fluorinated monoclinic HfO2(-111), with 18.3 F per nm², reaction Hf* + 4 F* + H2(g) → Hf vacancy + HfHF3(g) + HF(g) at a top Hf atom (originally bonded to already come out onto the surface, 6.3 Å from its site, and has 6 F), in a rebuilt form of the surface, 1.31 nm² cell by r2SCAN+rVV10 (remark: this method missed its lab check on which materials etch; the surface has many rebuilt forms, and lower ones may exist; the surface is metastable, as it has a lower form) => overall reaction energy per atom removed 5.01 eV